With PBEsol on HSE06 geometries, we obtain for Se on C's site in 4H-SiC (space group P63mc) (4H polytype, charge +1, spin 1/2, on the hexagonal site of C, about Cs symmetry, nucleus: Si with 3 C at 1.84 Å and 1 Se at 2.35 Å, with the most spin) (remark: the isotropic part lacks core polarization) an isotropic ²⁹Si hyperfine coupling a of -44.5 MHz and an axial ²⁹Si hyperfine coupling b (A∥ = a + 2b) of -26.6 MHz.
Calculations on substitutional W in Si (charge -1, spin 1/2, about D2d symmetry, nucleus: Si with 4 Si at 2.35 to 2.36 Å, 7.71 Å from the atom with the most spin, mean of 4 alike) with hybrid DFT (HSE06) (remark: the isotropic part lacks core polarization) yield an isotropic ²⁹Si hyperfine coupling a of -2.44 MHz and an axial ²⁹Si hyperfine coupling b (A∥ = a + 2b) of -0.15 MHz.